First-principles data

Q: What does HSE06 give for the (11-20) surface of NiCoRhIr [R3m] (7.9 Å thick film) (remark: doubtful: it includes the strain energy of another functional's geometry)?
A: The surface energy is 2.08 J/m².

Task: estimate the HSE06 result for As substituting for Sb (site 1 of 2) in Sc8BiSb5 [I-4] (1 in 10).
Answer: density of states within about 0.4 eV of the Fermi level 0.798 states/eV per atom

Q: What does r2SCAN+SOC give for substitutional Cu on the Zn site ($\mathrm{Cu_{Zn}}$) (site 2 of 2) in Zn$_3$AgTi$_{12}$ [P4/mmm] (substituted fraction x = 1/6)?
A: The density of states within about 0.4 eV of the Fermi level is 1.260 states/eV per atom.

Q: What does PBEsol give for the (010) surface of BiIn [Pmmn] (8.5 Å thick film) (remark: doubtful)?
A: The work function is 4.39 eV.